Simulation summary

formula, case, method, remark, shortest P-Y bond length between adsorbate and surface [Å], largest adsorption-induced change in P-H bond length [Å]
"PH3 adsorbed on fluorinated bixbyite Y2O3(111), with 9.3 F per nm²", "coverage 0.52 per nm², intact", r²SCAN+rVV10, one of several forms of this termination, 3.05, -0.007